Computed values

We ran r²SCAN on Re_W in a-W$_2$N (mean over sites) (remark: not checked against measurements; a learned potential made the glass; sites were chosen for an easy hop of the host's atom) and found that its vacancy binding energy, E$_b$, with a neighbouring W vacancy (positive if attractive) is 0.09 eV, its activation barrier for a jump into an adjacent vacant W site is 1.97 eV and its excess activation energy of vacancy-mediated hopping over W's own (hop barrier difference less vacancy binding) is 0.20 eV. When the dissociation of RuCl2Br into RuCl2 and Br in the gas phase is calculated with CCSD(T)//ωB97X-D3(BJ) (remark: not checked against measurements), the BDE at 0 K is 1.88 eV. When Br adatom on Si-terminated TaSi$_2$(10$\bar{1}$2) is calculated with r2SCAN+rVV10//rev-vdW-DF2 (remark: the same calculation in rev-vdW-DF2 missed its lab check on binding energies), the G$_{ads}$ (harmonic), 10 Pa, 200 °C is -2.28 eV, the G$_{ads}$ (harmonic), 10 Pa, 300 °C is -2.07 eV and the G$_{ads}$ (harmonic), 10 Pa, 400 °C is -1.86 eV. When the fifth intermediate in the aqueous oxidation of the Ge-Si bond of Ge(OH)2F-SiH3 (a cluster model of SiGe) by HO2⁻ (3 further explicit waters, etchant at 1 mol/L, multistep oxidation; at this point: with the bond broken and nothing in its place) is calculated with B3LYP-D4/C-PCM, the Ge–Si distance to the leaving group is 4.359 angstrom. When As on the Al site in monoclinic ordered Sc$_{0.125}$Al$_{0.875}$N in Cm, #8 (an ordered alloy, on the 2a site with 4 N neighbours at a mean 1.91 Å) is calculated with HSE, the As–N nearest-neighbour bond length for charge -4 is 2.06 angstrom and the Δr(As) from the lattice site, q = -4 is 0.94 angstrom. When the gas-phase reaction HCl + Si(OH)3(Si(OH)3) → SiH(OH)3 + SiCl(OH)3 (second reactant: a molecular model of an oxygen vacancy, which is an Si-Si bond; surface modeled: silica) is calculated with transition-state theory with Eckart tunneling on CCSD(T)//ωB97X-D3(BJ) (remark: not checked against measurements), the log10 of the high-pressure-limit rate constant (cm³ molecule⁻¹ s⁻¹) at 100 °C is -26.6, the log10 of the high-pressure-limit rate constant (cm³ molecule⁻¹ s⁻¹) at 200 °C is -23.9, the log10 of the high-pressure-limit rate constant (cm³ molecule⁻¹ s⁻¹) at 300 °C is -22.1 and the log10 of the high-pressure-limit rate constant (cm³ molecule⁻¹ s⁻¹) at 400 °C is -20.8. We ran harmonic transition-state theory on rev-vdW-DF2 on the reaction CH2C(O)CHC(C)O* → CH2C(O)CHCC* + O* on Ru(10-11) (remark: this method missed its lab check on barriers) and found that its log10 k$_f$(200 °C) in s⁻¹ is 3.8, its log10 k$_f$(300 °C) in s⁻¹ is 5.5, its log10 k$_f$(400 °C) in s⁻¹ is 6.7 and its log10 of the reverse rate coefficient in s⁻¹ per surface site at 300 °C, for unit coverages of the reacting species is -1.7. When an anatase TiO$_2$ supercell of 8 formula units with 2 In substituting for Ti and 2 Cl for O (lowest arrangement found, stress-free, space group Cm, the ideal anatase cell's axes a ≤ b, single domain at 0 K and fixed strain) is calculated with r2SCAN+rVV10 with PBEsol's Born charges and ε∞ (remark: this method missed its lab check; the anatase cell is probably only metastable), the average static permittivity ⟨ε$_s$⟩ is 16.6, the zero-frequency relative permittivity along a is 19.9, the static dielectric tensor component ε$_{bb}$ is 13.3 and the static dielectric constant along c is 16.6. We ran LAK on CaHgPb in P63/mmc (r2SCAN structure) and found that its areal ballistic conductance for transport normal to the (0001) plane is 0.249 ×10¹⁵ S/m², its areal ballistic conductance for transport normal to the (10$\bar{1}$0) plane is 0.336 ×10¹⁵ S/m², its areal ballistic conductance for transport normal to the (11$\bar{2}$0) plane is 0.343 ×10¹⁵ S/m² and its areal ballistic conductance for transport normal to the (10$\bar{1}$1) plane is 0.353 ×10¹⁵ S/m². We ran PBE0-D3(BJ) on the gas-phase reaction MoO2Cl → MoO2 + Cl and found that its Δ$_r$H(298 K) is 441.4 kJ/mol and its entropy of reaction at 298 K and 1 bar is 121 J/(mol K). When the etch step (*CH2)(*O)2SiF + H(g) → (*O)2SiHF + *CH2• (H• breaking the Si-C back bond, from the Si side; CH2 in place of one of the site's O neighbours) on hydroxylated α-cristobalite SiO$_2$(101) surface with a single-silanol density of 4.9 OH/nm² (1.63 nm² cell) is calculated with transition-state theory on ωB97M-V//r2SCAN+rVV10 with a CCSD(T) cluster correction (remark: this method missed its lab check on barriers; semilocal DFT tends to lower or remove radicals' barriers), the base-10 logarithm of the forward rate per unoccupied site in s⁻¹, from the gas at 1 Torr, 25 °C is -14.5, the base-10 logarithm of the forward rate per unoccupied site in s⁻¹, from the gas at 1 Torr, 250 °C is -6.3 and the base-10 logarithm of the forward rate per unoccupied site in s⁻¹, from the gas at 1 Torr, 600 °C is -2.0. We ran RPBE on a 6-atom Au cluster on bare TiC(100) (lowest form found, unreacted with the surface) (remark: the same calculation in r2SCAN+rVV10 missed its lab check) and found that its average adatom–adatom binding energy per atom of the cluster, isolated-adatom reference (positive = attractive) is 0.64 eV, its E_(N−1) + E$_1$ − E$_N$ (adsorbed clusters and isolated adatom) is 0.45 eV, its energy per metal atom referenced to the bulk phase of the metal is 0.29 eV, its per-atom atomization energy of the supported cluster, to free atoms and the bare surface is 2.17 eV, its fragmentation energy, N → 4 + 2 atoms, both fragments adsorbed is 0.77 eV and its fragmentation energy, N → 3 + 3 atoms, both fragments adsorbed is 0.12 eV. We ran HSE on oxygen vacancy near the HfO$_2$/Si(001) interface (3.8 Å into the amorphous HfO2 from interface 1, the upper (001) face of Si against HfO2, at a site bonded to 4 Hf) (remark: one site in one model; one charge is only metastable; this method missed its lab check) and found that its thermodynamic charge-state transition energy (+1/0) from the top of the silicon valence band is 1.81 eV, its E$_C$ − E$_t$ (+1/0, Si) is -0.68 eV, its E$_t$ − E$_v$ (+1/0), a-HfO$_2$ is 4.11 eV and its E$_C$ − E$_t$ (+1/0, a-HfO$_2$) is 1.44 eV. We ran ωB97M-V/SMD//B3LYP-D4 on the intermediate in the aqueous cleavage of the Si-O bond of SiF3-OPO(OH)2 (a cluster model of phosphosilicate glass) by OH⁻ (3 further explicit waters, etchant at 1 mol/L, associative path; at this point: adduct) and found that its bond order (Wiberg) of the Si–O linkage to the departing fragment is 0.52, its intrinsic atomic orbital (IAO) charge on the Si center is 2.02 e and its IAO partial charge of the leaving oxygen atom is -1.00 e. When a Si atom (bonded to O and 3 C) of intact adsorbed SiMe3(OMe) on clean TiN(100) surface (coverage 0.86 per nm²) is calculated with r2SCAN ΔSCF on r2SCAN+rVV10 geometries (remark: not checked against measurements; the hole is probably overscreened in this small cell), the core-level Si 2p3/2 binding-energy shift (relative to Si bonded to O and 3 C in gaseous SiMe3(OMe), after adding the adsorbate-free surface's work function) is -0.69 eV and the final-state (screening) part of the Si 2p3/2 shift (relative to Si bonded to O and 3 C in gaseous SiMe3(OMe), after adding the adsorbate-free surface's work function) is -1.70 eV. We ran ωB97M-V//ωB97X-D3(BJ) on the dissociative (e,2e) reaction of gas-phase AlHBr$_2$ leading to neutral AlHBr and the Br⁺ ion (remark: not checked against measurements) and found that its thermochemical onset at 0 K is 16.01 eV. We ran RPBE on Si substituting for Mo at the asymmetric 60° grain boundary (-9 3 4)/(-5 -1 20) in C11b MoSi2 (lowest arrangement found, 1.66 antisite atoms per nm²) (remark: not checked against measurements) and found that its mean energy change per antisite atom on segregation from a substitutional site in bulk MoSi$_2$ (negative if bound) is -4.37 eV. When gaseous InCl(OH) (name: chloro(hydroxo)indium) is calculated with PBE0-D3(BJ)//ωB97X-D3(BJ) (remark: not checked against measurements), the IE_v is 8.90 eV, the adiabatic ionisation energy is 7.94 eV, the vertical electron affinity is 2.22 eV, the EA_ad is 2.83 eV and the vertical photodetachment energy of the anion is 3.27 eV. We ran r2SCAN on r2SCAN+rVV10 geometries on the reaction Si-CH3 + NH3 → Si-NH2 + CH4 of one molecule with one Si-CH3 bond in organosilicate glass (SiCOH) with one methyl group to each Si (modelled as Si22C22O33H66) (at one 1.84 Å bond picked as typical, with the attacked Si bonded to 3 O and 1 C, and the leaving C to 3 H and 1 Si at angles of 109°, 111° and 113° to the bond) (remark: not checked against measurements; the glass is a bond-switching model; other bonds change too) and found that its ΔE(free molecule + empty glass → pre-reaction complex) is 0.59 eV. We ran r2SCAN+rVV10 on a shorted capacitor of polar (Pca21) ZrO2 (001) between N-ended MoN(0001) electrodes (8 cation planes thick, NiAs-type MoN strained to fit the film, abrupt single-domain model, polarization counted from cubic fluorite, planes counted from the interface that the polarization points away from) (remark: not checked against measurements; the electrode is strained by up to 7.6%; an electrode reconstructed) and found that its PDOS of cation plane 7 at the Fermi level is 0.0017 per eV per cation and its PDOS of cation plane 8 at the Fermi level is 0.021 per eV per cation. When bismuth at the [1$\bar{1}$0] tilt Σ11 (113) symmetric coincidence-site-lattice grain boundary in FCC Cu (one solute atom per 0.85 nm²) is calculated with GGA-PBEsol (remark: only its sign in r2SCAN was checked against measurements), the Rice-Wang ΔW$_{sep}$ per solute, most favorable free-surface site on either side of the fracture (< 0 embrittling) is -2.35 eV. When an S atom (bonded to H and C, and to Mo of the surface) of intact adsorbed BuSH on O(2×1)/Mo(110) with threefold-hollow adsorption at θ_O = 0.5 (coverage 0.89 per nm²) is calculated with RPBE ΔSCF on r2SCAN+rVV10 geometries (remark: its lab check passed, but had no case like this; at best metastable, as a reacted form is lower), the Fermi-referenced S 2p3/2 XPS binding energy calibrated to a single measured peak is 163.68 eV. When an In atom (bonded to 5 O; 3.97 Å from the defect) at an O vacancy (charge 0; the missing O was bonded to 3 In; nearest metals In at 1.7 Å, In at 2.1 Å, In at 2.3 Å, In at 3.3 Å and In at 4.0 Å) in In$_2$O$_3$ with an amorphous structure is calculated with HSE06 on r2SCAN geometries (remark: such values missed their lab check, which had only other elements; a learned potential made the glass; the structure isn't a minimum in HSE06; it may ionize in a larger cell), the ¹¹⁵In C_Q is -104 MHz. When the reaction Mn(acac)2* + 2 H* (on O) → Mn vacancy holding 2 H + Mn(acac)2(g) at a top Mn atom (originally bonded to 5 O) on clean MnO(100) surface (1.35 nm² cell) is calculated with RPBE//r2SCAN+rVV10 (remark: not checked against measurements; a state may be metastable; a structure isn't fully relaxed), the energy cost of releasing the etch product from the surface into the gas phase is -0.22 eV. We ran ωB97X-D3(BJ) on gaseous HfCl4(PMe3)⁺ (doublet, cation of: tetrachloro(trimethylphosphine)hafnium) and found that its net Hirshfeld charge on the Hf atom is 0.65 e, its lowest Hirshfeld (stockholder) charge at any one chlorine centre is -0.12 e, its highest Hirshfeld charge on any Cl atom is -0.10 e, its Hirshfeld charge on the trimethylphosphine ligand is 0.83 e, its Hirshfeld spin population on the Hf atom is 0.03 and its minimum Hirshfeld spin population on any Cl atom is 0.00. We ran ωB97X-D3(BJ) on the gas-phase ligand exchange MoO2Br2 + SiH(CH3)3 → MoH(O)2Br + SiBr(CH3)3 and found that its length of the reacting Mo–Br bond in the first reactant is 2.38 angstrom, its BO_Mayer(Mo–Br) of the reacting bond in reactant 1 is 1.03, its Hirshfeld charge of Mo in the first reactant is 0.83 e, its Si–H interatomic distance for the bond undergoing reaction in the second reactant is 1.49 angstrom, its second-reactant Mayer bond order for the Si–H bond that undergoes reaction is 0.94 and its q$_{Hirshfeld}$(Si) in reactant 2 is 0.36 e. When bond cleavage in Ta(NH)Cl$_4$* yielding Ta(NH)Cl$_3$* + Cl* on ε-TaN(10$\bar{1}$1) terminated by N atoms is calculated with rev-vdW-DF2 (remark: this method puts whole depositions too far uphill; a bond is so stretched that an adsorbate may be little more than its pieces), the energy of reaction with all species adsorbed separately is -1.28 eV. We ran r2SCAN ΔSCF on HSE06 geometries on an N atom (bonded to 1 H at 1.01 Å and 2 Si at 1.70 to 1.75 Å; 4.6 Å into the amorphous Si3N4 from the interface) in a stack of Si$_3$N$_4$/Si(111) (remark: atoms' shifts narrowly missed their lab check; one small model of the interface) and found that its N 1s chemical shift from the average binding energy in the bulk-like region of the amorphous Si$_3$N$_4$ is 0.37 eV. When O-precovered Rh(111) (9.9 O per nm²) with adsorbed CNC(CH2)NC (supercell area of 1.01 nm²) is calculated with optB88-vdW//rev-vdW-DF2 (remark: the same calculation in rev-vdW-DF2 missed its lab check on clean surfaces; the layer rearranges into a higher form than its reference, and a lower one may exist; the search may have missed a lower arrangement of the layer), the formation energy referenced to gas-phase CH$_4$, NH$_3$ and H$_2$ is 7.52 eV and the adsorption energy relative to that on the clean surface (positive = destabilized) is 1.64 eV. We ran ωB97X-D3(BJ) on gaseous SiH2(nPr)⁺ (singlet, cation of: dihydrido(propyl)silicon) and found that its net Hirshfeld charge on the Si atom is 0.62 e, its Hirshfeld charge of each terminal hydrogen attached directly to the central silicon is -0.01 e and its Hirshfeld charge on the propyl ligand is 0.40 e. We ran rev-vdW-DF2 on a layer of adsorbed NO on aluminum-terminated Al$_3$Ta (110) (1.4 nm² cell) (remark: not checked against measurements; at best metastable in rev-vdW-DF2) and found that its average E$_{ads}$ at 2.9 adsorbates/nm², negative for exothermic adsorption is -2.61 eV. When the Σ51 (117)[1-10] symmetric tilt grain boundary in fcc Au is calculated with r²SCAN, the radius of the largest empty sphere, measured to the nearest atom center is 2.23 angstrom.